Simulation summary

crystal; system; theory; remark; result
amorphous Ga-Zn oxide (Ga:Zn = 1:2); "O atom (bonded to 4 Zn; 3.01 Å from the defect) at an O vacancy holding one H (charge -1; as H on metal; the missing O was bonded to 4 Zn; nearest metals Zn at 1.6 Å, Zn at 1.8 Å, Zn at 1.9 Å, Zn at 2.1 Å and Zn at 2.9 Å)"; LAK on r2SCAN geometries; "such values missed their lab check; a learned potential made the glass; it may ionize in a larger cell; metals trap two of the electrons, and in HSE06 such forms are almost never as stable as charge +1"; NQCC C_Q for ¹⁷O -2.44 MHz
an extra Cu atom in hydrogenated amorphous carbon (a-C:H) with 36% H; charge +1, mean over cells; DD-PBE0 on r2SCAN geometries; "not checked against measurements; the glass is a bond-switching model"; effective migration barrier over 10 Å, measured from the lowest site 2.01 eV
diamond cubic Si; Al_Si–Na_i, global-minimum configuration found for each charge state; DFT-HSE06; -; "defect relaxation volume for q = 0 18.8 Å^3; biaxial strain coefficient of the formation energy, (001) plane, tensile strain positive, charge state q = 0 -144 meV/%; rate of change of the formation energy with uniaxial-stress tensile strain along [110], q = 0, lowest value over orientations -72 meV/%; dE_f/dε for uniaxial stress ∥ [110] (ε > 0 in tension, q = 0, max. over orientations) -63 meV/%"
gas-phase formation of Rh(NH2NH)(CO)2 and CH3CHCH2 from Rh(CH2CHCH2)(CO)2 and N2H4 by protonolysis; -; PW6B95-D3(BJ)//ωB97X-D3(BJ); the same calculation in ωB97M-V missed its lab check on activation energies; enthalpy of activation at 298 K (singlet pathway, from separated reactants) 74.9 kJ mol⁻¹